First-principles data

According to HSE06+BSE, orthorhombic calcium zirconium oxide (Ca$_2$ZrO$_4$) (space group Pbam, No. 55) has an electron–hole binding energy of the lowest direct excitonic state of 0.815 eV and an index of refraction n at a wavelength of 589 nm accounting for electron-hole attraction of 1.998. At the HSE06+BSE level, t-LaVO$_4$ (remark: doubtful) shows an electron–hole binding energy of the lowest direct excitonic state of 1.085 eV, a spectral position of the lowest-energy bright exciton of 3.881 eV and an index of refraction n at a wavelength of 589 nm accounting for electron-hole attraction of 2.094.